First-principles data

Ni2Pd4Pt3 [I4/mmm, tetragonal] by r2SCAN meta-GGA → volume 14 Å³ per atom